We ran r2SCAN+rVV10 on the band of the symmetric Si-Cl stretch of Cl bonded to Si (mixed with the skeletal bend at Si bonded to C, two Cl and O; one mode per cell) at the reacting site after the step O-H* + Si(nPr)Cl3 → O-Si(nPr)Cl2* + HCl on a-SiO2 terminated by OH at an areal density of 4.1 nm⁻² (supercell cross-section 1.5 nm²) (remark: not checked against measurements; one small patch, and a learned potential made the glass; the product may have lower forms; less sure, as it couples to atoms that were held) and found that its infrared intensity (per cell, field normal to the surface) is 2.9 km/mol.
When the band of the bend of GeH bonded to Ge and Si (the higher in wavenumber of 2 such; one mode per cell) at the reacting site after the step GeH3* → GeH* + H2(g) (at the two atoms of one dimer (Ge-GeH3 and Ge-H)) on otherwise H-terminated Si(001)-2×1 (supercell cross-section 2.4 nm²) is calculated with r2SCAN+rVV10 (remark: not checked against measurements; this method's intensities are noisy on Si and Ge, and weak ones by twofold or more; the product may have lower forms), the infrared intensity (per cell, field normal to the surface) is 0.9 km/mol.
When the band of the symmetric N-H stretch of weakly hydrogen-bonded NH2 bonded to Si (4 modes per cell) at the reacting site before the step N-MoF5* + N2H4 → N-MoF4(NHNH2)* + HF (earlier: MoF6 binds at N-H and loses F as HF; one surface proton had also moved) on β-Si3N4(0001) with 6.0 NH2/nm² and 6.0 NH/nm² (supercell cross-section 1.5 nm²) is calculated with DFT-PBEsol (remark: not checked against measurements), the infrared intensity (per cell, field normal to the surface) is 19 km/mol.